Simulation summary

According to PBEsol ΔSCF on r2SCAN+rVV10 geometries, a surface Si atom (bonded to 3 Co and 2 Si, and to Cl of the adsorbate; 0.1 Å below the adsorbate-free surface's top heavy atom; one of 2 alike) beside intact adsorbed SnCl4 on bare CoSi$_{2}$(111) slab whose topmost trilayer is Si–Co–Si (coverage 0.91 × 10¹⁴ cm⁻²) (remark: its lab check passed, but had no case like this; partly dissociated, with a bond stretched by over 18%; at best metastable, as a reacted form is lower) has a Si 2p3/2 binding energy (referenced to the Fermi level, calibrated to one measured line) of 99.52 eV and a Si 2p3/2 relative binding energy (substrate line set to zero) of -0.05 eV. According to ωB97X-D3(BJ), the gas-phase oxidative addition RuCl2(CO)2 + CH4 → RuH(CH3)Cl2(CO)2 (remark: a species has a lower, rearranged form) has a 298 K reaction entropy at 1 bar of -134.8 J/(mol K) and a zero-point energy difference (products minus reactants) of 2.0 kJ mol⁻¹. At the r2SCAN molecular dynamics level, the recoil ejection of HfCl4 from the surface of initially bare amorphous HfO$_{2}$, with O replaced by 2 Cl at 5.0 per nm² (Hf at z$_{top}$ − 1.94 Å (z$_{top}$ = highest atom), HfCl$_{4}$ kicked as one unit along the outward normal with its shared ligands, bonded to the surface via 1 Hf-O, 1 Hf-Cl and 1 Cl-Hf, A = 1.19 nm², T = 0 K) (remark: not checked against measurements; may be off, as the trajectory didn't conserve energy well; a learned potential made the glass) shows an estimated asymptotic outward kinetic energy of HfCl$_{4}$ for an initial recoil energy of 2.581 eV of 0.11 eV. According to DFT-r2SCAN, an In atom (neighbours O at 2.04, 2.08, 2.09 and 2.16 Å; nearest metal Zn at 3.06 Å; 2.76 Å from the defect) at interstitial H (charge +1; as a hydroxyl; nearest metals In at 2.6 Å, In at 2.6 Å, In at 2.8 Å, Zn at 2.9 Å and Zn at 3.1 Å) in amorphous In-Zn-O with In:Zn = 1:1 (remark: not checked against measurements; a learned potential made the glass; without the cell's charged background, about 0.2 eV higher per unit of positive charge; with the core hole its sign may differ) has an In 1s XPS binding energy shift (initial-state approximation) referenced to the mean of all In sites in the defect-free film of 0.45 eV and an In 1s BE shift (initial state only, same atom, defective minus pristine) of 0.34 eV. At the rev-vdW-DF2 level, the step in which adsorbed Cu(dmap)2 gives adsorbed Cu(CH$_{3}$N(CH$_{3}$)CH$_{2}$C(CH$_{3}$)O)(dmap) and adsorbed H on Al-terminated θ-CuAl$_{2}$(001) precovered by 2.7 CH$_{3}$CH(CH$_{2}$)CH$_{3}$ per square nanometre (1.83 nm² cell, dmap: 1-dimethylamino-2-propoxide) (remark: the surface itself rearranges; the search may have missed a lower arrangement of the layer) shows a TS C···H distance (bond cleavage) of 1.92 Å, an abs(ν$_{imag}$) at the TS, rigid slab of 399 cm^-1, a net charge on the adsorbate at the saddle point (Bader partitioning) of -2.75 e and a ZPE difference between transition state and initial state of -0.21 eV. At the DFT-HSE06 level, interstitial O near the interface of Si2N2O on Si(001) (0.6 Å into the Si from interface 2, bonded to 2 Si at charge 0, bonded to 2 Si at charge -2) (remark: one site in one model; the defect moves or rebonds away from this site) shows a spin-only total magnetic moment of the supercell, charge state -1 of 1 μB, a length of the shortest bond formed by the O atom, with Si, charge state -1 of 1.662 Å, an atomic charge of O in the intrinsic atomic orbital basis, charge state -1 of -0.92 e and a Hirshfeld spin on the main spin-bearing atom, Si, q = -1 of 0.48 μB. At the DFT-r2SCAN level, argon at the Σ13 (320)[001] symmetric tilt boundary of face-centered cubic Cu (1 solute atom per 0.69 nm²) (remark: only its sign was checked against measurements) shows a Rice-Wang change in cleavage work per impurity atom (negative when embrittling), impurity at its minimum-energy site on either cleaved surface of -4.44 eV and a change in work of separation per unit area (solute at its most stable site on either fracture surface) of -1.03 J/m^2. At the DFT-r2SCAN level, tantalum trialuminide (space group I4/mmm) (D0₂₂ structure, uniaxial compression along [001], other stresses relaxed) shows a lateral strain normal to both the load axis and [100] at 0.8% axial compression of 0.1 %, a lateral strain normal to both the load axis and [100] at 2% axial compression of 0.3 %, a lateral strain normal to both the load axis and [100] at 4% axial compression of 0.7 %, a lateral strain normal to both the load axis and [100] at 6% axial compression of 1.2 %, a lateral strain normal to both the load axis and [100] at 8% axial compression of 1.8 % and a lateral strain normal to both the load axis and [100] at 10% axial compression of 2.5 %. According to transition-state theory with Eckart tunneling on ωB97M-V//ωB97X-D3(BJ), the gas-phase protolysis Sc(MeCp)3 + CH3OH → Sc(CH3O)(MeCp)2 + MeCpH (MeCpH: 1-methylcyclopentadiene) (remark: this method missed its lab check on rates; overstated, as the saddle lies below the reactants) has a log10 k at 100 °C (high-pressure limit, k in cm³ molecule⁻¹ s⁻¹) of -11.3, a log10 k at 200 °C (high-pressure limit, k in cm³ molecule⁻¹ s⁻¹) of -12.0, a log10 k at 300 °C (high-pressure limit, k in cm³ molecule⁻¹ s⁻¹) of -12.4 and a log10 k at 400 °C (high-pressure limit, k in cm³ molecule⁻¹ s⁻¹) of -12.7. According to r2SCAN ΔSCF on r2SCAN+rVV10 geometries, an O atom (bonded to H and C; donating an H bond to O) of intact adsorbed acetylacetone (enol) on bare zinc-blende ZnS(110) (coverage 0.82 × 10¹⁴ cm⁻²) (remark: not checked against measurements) has an O 1s XPS binding-energy shift w.r.t. O bonded to H and C in gas-phase 2,4-pentanedione (Hacac) of 0.56 eV, an initial-state part of the O 1s shift (relative to O bonded to H and C in gaseous Hacac) of 2.10 eV and a final-state (screening) part of the O 1s shift (relative to O bonded to H and C in gaseous Hacac) of -1.54 eV. At the rev-vdW-DF2 level, SiH$_{3}$ adsorbed on a silicon-terminated NiSi$_{2}$(111) slab precovered with 8.7 chlorine atoms per nm² (1.15 nm² surface supercell) (remark: the surface itself rearranges; the layer rearranges into a higher form than its reference, and a lower one may exist; an adsorbed state may be short-lived) shows a net Bader charge of the adsorbate of 0.28 e, a work-function difference between the surface with and without the adsorbate of -0.25 eV and a maximum harmonic vibrational wavenumber of the adsorbate of 2212 cm^-1. At the r2SCAN+rVV10 level, a Si atom (bonded to 3 Cl and Si) of intact adsorbed Si2Cl6 on Si(100)-(2×1), with one NH2 and one H on each dimer, and every NH2 on the same side of the row (coverage 0.85 per nm²) shows a length of the shortest silicon–chlorine bond of 2.04 Å, a longest Si-Cl bond distance of 2.07 Å, an interatomic distance between bonded Si atoms of 2.36 Å and a height above the topmost non-hydrogen atom of the adsorbate-free surface of 3.4 Å. According to RPBE//r2SCAN+rVV10, the reaction GaI3* → GaI3(g) at the added Ga atom (originally bonded to 6 F) on GaF3(01-12) with one added GaF3 unit (2.01 nm² cell) (remark: not checked against measurements; a state may be metastable) has an E$_{des}$ of the etch product of 0.19 eV. According to LAK on r2SCAN geometries, a metal with a share of the trapped electrons at an O vacancy (charge 0) in amorphous In-Ga-Zn-O (In:Ga:Zn = 1:3:6) (remark: such values missed their lab check; a learned potential made the glass; some sites may ionize in a larger cell; some sites include a lasting rearrangement of the glass) has an absolute ⁶⁷Zn C_Q (mean of 24 sites where that metal is Zn) of 21.8 MHz, a smallest absolute ⁶⁷Zn NQCC (C_Q) of 24 sites with Zn in that position of 9.3 MHz, a ⁶⁷Zn C_Q magnitude (max of 24 Zn sites) of 50.8 MHz, a 1σ spread in the magnitude of C_Q(⁶⁷Zn) across 24 Zn sites of 10.2 MHz, a mean absolute ⁷¹Ga NQCC (C_Q) across 31 sites where that atom is Ga of 20.9 MHz and a smallest magnitude of the ⁷¹Ga quadrupole coupling constant C_Q over 31 sites where the metal is Ga of 5.3 MHz. According to G0W0@ωB97X-D3(BJ)//ωB97X-D3(BJ), gaseous TiCl3(OiPr) (name: trichloro(isopropoxo)titanium) (remark: not checked against measurements) has a binding energy of occupied level 13 counted down from the HOMO, degenerate levels counted once of 15.7 eV, a binding energy of occupied level 14 counted down from the HOMO, degenerate levels counted once of 16.3 eV, a binding energy of occupied level 15 counted down from the HOMO, degenerate levels counted once of 17.2 eV, a binding energy of occupied level 16 counted down from the HOMO, degenerate levels counted once of 20.2 eV, a binding energy of occupied level 17 counted down from the HOMO, degenerate levels counted once of 23.2 eV and a binding energy of occupied level 18 counted down from the HOMO, degenerate levels counted once of 24.4 eV. At the HISS level, interstitial H near the interface of Al2O3 on cation-terminated In0.5Ga0.5As(001) (0.6 Å into the amorphous Al2O3 from interface 1, the upper cation-terminated (001) face of In0.5Ga0.5As against Al2O3, bonded to 1 O at charge +1, bonded to 1 O at charge -1) (remark: one site in one model; one charge is only metastable; includes a wider rearrangement of the stack; the H stays a proton, with its electrons on the stack's own atoms; the same calculation in HSE06 missed its lab check) shows a defect transition level (+1/-1) above E$_{V}$ of In$_{0.5}$Ga$_{0.5}$As of 1.40 eV. According to DFT (LDA), o-Hf$_{0.5}$Zr$_{0.5}$O$_{2}$ (Pca2₁, polar) with 1.56% of O sites vacant and uncompensated (in-plane lattice fixed to the polar phase's (111) plane at +2% biaxial strain, most stable orientation of this phase, one Hf$_{16}$Zr$_{16}$O$_{63}$ special quasirandom structure) (remark: not checked against measurements) has a pseudocubic short-axis length of 5.038 Å, an intermediate pseudocubic lattice constant of 5.039 Å and a length of the longest pseudocubic cell edge of 5.241 Å. At the harmonic transition-state theory on optB88-vdW//rev-vdW-DF2 level, the reaction Hf(MeCp)2(NH)* + H* → Hf(MeCp)(NH)* + MeCpH* on Hf/N-terminated HfN(100) (MeCpH: 1-methylcyclopentadiene) (remark: the same calculation in rev-vdW-DF2 missed its lab check on barriers; an adsorbate's ring lies on the surface, and has nearly left its metal; the barrier may be far too high, as the path may not begin at the reactant's lowest pose; only an estimate, as no saddle converged) shows a log10 of the forward rate coefficient in s⁻¹ per surface site at 200 °C, for unit coverages of the reactants of -3.8, a log10 of the forward rate coefficient in s⁻¹ per surface site at 300 °C, for unit coverages of the reactants of -0.9 and a log10 of the forward rate coefficient in s⁻¹ per surface site at 400 °C, for unit coverages of the reactants of 1.2. According to DFT-r2SCAN, c-BN:Sn (F-43m) with Sn_B on 1.56% of B sites, 1.3×10²¹ cm⁻³ (periodically repeated neutral dopants, lattice constants fixed at the undoped r2SCAN values) (remark: the same calculation in HSE06 missed its lab check) has an optical effective mass change with SOC relative to the value without SOC (undoped host, rigid bands, equal electron count) of 0.0 %. According to DFT-r2SCAN, a Zn atom (bonded to 3 O and 1 H; to 4 O without the defect; 1.76 Å from the defect) at interstitial H (charge -1; as H on metal; nearest metals Zn at 1.7 Å, Zn at 1.8 Å, Zn at 2.7 Å, Zn at 3.0 Å and Zn at 3.3 Å) in amorphous Ga-Zn-O with Ga:Zn = 1:2 (remark: not checked against measurements; a learned potential made the glass; usually not the lowest form at this charge; includes a lasting rearrangement of the glass; without the cell's charged background, about 0.2 eV higher per unit of positive charge; with the core hole its sign may differ) has a Zn 1s XPS binding energy shift (initial-state approximation) referenced to the mean of all Zn sites in the defect-free film of 0.03 eV and a Zn 1s BE shift (initial state only, same atom, defective minus pristine) of 0.19 eV. According to DFT-r2SCAN, vanadium replacing Mg in periclase (magnesium oxide) (total magnetic moment 2 μB for q = +1 and 3 μB for q = 0) (remark: such values missed their lab check) has a lattice relaxation energy in charge state +1, starting from the relaxed structure of charge state 0 of 1.22 eV, a HR factor, q = +1, starting at the q = 0 geometry of 15, an accepting-mode phonon energy ħΩ for charge state +1, along the +1/0 configuration coordinate of 77 meV, a lattice relaxation energy in charge state 0, starting from the relaxed structure of charge state +1 of 1.28 eV, a HR factor, q = 0, starting at the q = +1 geometry of 16 and an accepting-mode phonon energy ħΩ for charge state 0, along the +1/0 configuration coordinate of 76 meV. According to rev-vdW-DF2//r2SCAN+rVV10, the reaction Cl(g) → Cl(surface) on initially bare Pd(100), after adsorbing 3.3 Cl per nm² (1.21 nm² cell) (remark: r2SCAN+rVV10 missed its lab check; its electronic state is in doubt; r2SCAN+rVV10's magnetism here may be an artefact) has a coverage-averaged reaction energy, 0 → this coverage of -3.47 eV. According to r2SCAN+rVV10//rev-vdW-DF2, Al(CH$_{3}$)ClI* → Al(CH$_{3}$)Cl* + I* on η2-CuAl(001) (Al/Cu-terminated, axis convention b < c < a) (remark: the same calculation in rev-vdW-DF2 missed its lab check) has an intrinsic activation energy of the surface step, from the adsorbed reactant of 0.54 eV and an E$_{TS}$ − E(gas-phase reactant) of -1.76 eV. According to DFT-r2SCAN, Ti2N (space group P42/mnm) (anti-rutile-type structure, in shear on (010) along [001], other stresses relaxed) has a d(Ti–N) of the most stretched bond at shear strain γ = 0% of 2.072 Å, a d(Ti–N) of the most stretched bond at shear strain γ = 1.4% of 2.080 Å, a d(Ti–N) of the most stretched bond at shear strain γ = 3.5% of 2.092 Å, a d(Ti–N) of the most stretched bond at shear strain γ = 7% of 2.113 Å, a d(Ti–N) of the most stretched bond at shear strain γ = 10.5% of 2.135 Å and a d(Ti–N) of the most stretched bond at shear strain γ = 14% of 2.154 Å. According to LAK on r2SCAN geometries, a Ga atom (bonded to 5 O at 1.84 to 2.05 Å) in amorphous In-Ga-O with In:Ga = 1:2 (pristine structure from quench run 5) (remark: such values missed their lab check; a learned potential made the glass) has a C_Q(⁷¹Ga) of -15.1 MHz. According to r2SCAN on HSE06 geometries, Pd on Zn's site in wurtzite ZnO (space group P63mc) (charge +2, spin 1, about C3v symmetry, nucleus: Pd with 5 O at 1.99 to 2.01 Å, part of the defect and with the most spin) (remark: transition-metal guests' couplings missed their lab check; the orbital term is left out, and may be large) has an anisotropic hyperfine parameter b for ¹⁰⁵Pd (A∥ = a + 2b) of 27.3 MHz. At the DFT-PBEsol level, Y_Hf in the Mo(110)–m-HfO$_{2}$(010)–Mo(110) capacitor stack (2.6 angstrom from the electrode's outer atomic plane at interface no. 1, bonding partners 1 Mo and 5 O, 9.4×10¹³ per square centimetre) (remark: one site in one model; only its sign was checked against measurements) shows an electron barrier shift (positive for an increase in effective work function) of 0.08 eV. According to PBE0-D3(BJ)//ωB97X-D3(BJ), the gas-phase abstraction Ru(PhEt)(chd) + F → Ru(cyclo[C(CH2CH2)CHCHCHCHCH])(chd) + HF (PhEt: ethylbenzene, chd: 1,3-cyclohexadiene) (remark: the same calculation in ωB97M-V missed its lab check on activation energies) has an enthalpy of the doublet transition state relative to the separated reactants at 298 K of -100.8 kJ mol⁻¹. According to DFT-r2SCAN, an In atom (bonded to 5 O; 3.86 Å from the defect) at an O vacancy holding two H (charge 0; as two H on metals; the missing O was bonded to 2 In and 1 Ga; nearest metals In at 1.8 Å, Ga at 2.0 Å, In at 2.9 Å, Zn at 3.1 Å and In at 3.3 Å) in amorphous In-Ga-Zn-O (In:Ga:Zn = 3:1:1) (remark: such values missed their lab check, which had only other elements; a learned potential made the glass; includes a lasting rearrangement of the glass) has a ¹¹⁵In NQCC (C_Q) of 312 MHz and an EFG asymmetry parameter η of 0.48. According to RPBE ΔSCF on r2SCAN+rVV10 geometries, a surface Rh atom (bonded to 9 Rh, and to Ti of the adsorbate; 0.1 Å above the adsorbate-free surface's top heavy atom) beside reacted TiI4 (split into I3Ti (on Rh) and I (on Rh)) on adsorbate-free Rh (111) facet (coverage 1.01 × 10¹⁴ cm⁻²) (remark: its lab check passed, but had no case like this; other products may be lower) has a Rh 3d5/2 binding energy (referenced to the Fermi level, calibrated to one measured line) of 307.10 eV and a Rh 3d5/2 relative binding energy (substrate line set to zero) of -0.12 eV. At the ωB97M-V/SMD//B3LYP-D4 level, the aqueous cleavage of the Si-H bond of SiH(SiH3)(OH)-H (a cluster model of silicon) by HF (3 further explicit waters, etchant at 1 mol/L, associative path) (remark: this method missed its lab check; the change with temperature is unreliable) shows an activation free energy at 80 °C (largest rise from the reactants or any earlier minimum) of 73.2 kJ mol⁻¹ and a log10 of the pseudo-first-order Eyring rate constant per bond in s⁻¹ at 80 °C and 1 mol/L etchant of 2.0. According to r2SCAN with semicore states, a Ga atom (bonded to 4 O at 1.81 to 1.88 Å) in amorphous In-Ga-O with In:Ga = 3:1 (pristine structure from quench run 5) (remark: such values missed their lab check; a learned potential made the glass) has a C_Q(⁷¹Ga) of 15.3 MHz.